Simulation summary

formula	symmetry	system	functional	result
Al4Au3CuY2	P-4m2	-	DFT (r2SCAN)	nearest neighbours (Au–Al) 2.47 Å; nearest neighbours (Cu–Al) 2.50 Å; nearest neighbours (Y–Al) 3.24 Å
BaF7V	P2_1/m	-	DFT (r2SCAN)	calculated band gap 2.73 eV
Ca4PtRh	C2/c	-	DFT (r2SCAN)	unscreened plasma energy of free electrons 2.74 eV; least unscreened plasma energy over polarisations 2.24 eV; lowest plasmon 9.78 eV; plasmonic quality −ε1/ε2 at 633 nm 0.36; sunlight absorbed by an opaque piece 45 %; daylight through a 10 nm film 40 %
AgAu4Sr	F-43m	-	DFT (r2SCAN)	wavelength (dip in reflectance) 500 nm; reflectance (dip in reflectance) 51 %
FLaO3Se	P2_1/c	-	r2SCAN shifted to the HSE06 gap	onset of direct absorption at 1 per μm 5.98 eV; calculated onset above band gap 0.12 eV; onset of direct absorption at 10 per μm 6.18 eV; direct absorption at 589 nm 0.00 per μm; efficiency of an ideal solar cell 0.5 μm thick by direct absorption 0.0 %
La8PSb3Te4	R-3m	Mössbauer signal from 121Sb nuclei	r2SCAN+rVV10	isomer shift against InSb (Sb) 1.19 mm/s; quadrupole coupling (Sb) -0.62 mm/s; field gradient Vzz (Sb) 1.42 ×10²¹ V/m²; field gradient's asymmetry (Sb) 0.28
Tl2LaNpSe4	P2/m	-	r2SCAN+rVV10	electrons per atom (filled shells, Tl 6s) 1.9; band centre from the valence band top (filled shells, Tl 6s) -5.08 eV; electrons per atom (filled shells, Tl 6p) 0.9; electrons per atom (filled shells, La 5d) 1.8; electrons per atom (filled shells, La 4f) 0.2; band centre from the valence band top (filled shells, La 4f) -2.05 eV
MnO6PdRu	C2/c	-	r2SCAN+U	hole mass (at 5° from [10−1]) 1.6 m_e; hole mass (along b) 1.9 m_e; hole mass (at 24° from the normal to the bc plane) 3.3 m_e
AgCu3O4	P4_2/m	-	DFT (r2SCAN)	elastic constant (C11) 155 GPa; elastic constant (C12) 141 GPa; elastic constant (C13) 90.5 GPa; elastic constant (C33) 326 GPa; elastic constant (C44) 12.9 GPa; elastic constant (C66) 9.8 GPa
MgNa2O6Pb2	C2/m	-	DFT (r2SCAN)	mean Bader basin volume (Na) 8.5 Å³; mean Bader basin volume (Pb) 14.1 Å³; mean Bader basin volume (Mg) 4.9 Å³; mean Bader basin volume (O) 16.6 Å³
AcKO4Ti	P4/nmm	-	hybrid DFT (HSE06)	calculated band gap 4.09 eV
Ir4RhW5	P4/mmm	-	DFT (r2SCAN)	colour CIELAB (L*) 81; colour CIELAB (a*) -1; colour CIELAB (b*) -1; colour CIELAB (C*) 1
CrNi9Sb2	P4/mmm	-	DFT (r2SCAN)	net magnetic moment 0.29 μB/atom
CsK2O6	P6/mmm	-	DFT (r2SCAN)	mean electron effective mass 3.40 m_e
C2H14Cl2CuN10O14	P-1	-	r2SCAN+rVV10	nearest neighbours (H–O) 0.97 Å; nearest neighbours (N–H) 1.01 Å; nearest neighbours (N–O) 1.23 Å; nearest neighbours (C–N) 1.32 Å; nearest neighbours (N–N) 1.35 Å; nearest neighbours (Cl–O) 1.44 Å
GaI6ScTl2	R3	-	r2SCAN+rVV10	nearest neighbours (Sc–I) 2.88 Å; nearest neighbours (Ga–I) 3.14 Å; nearest neighbours (Tl–I) 3.47 Å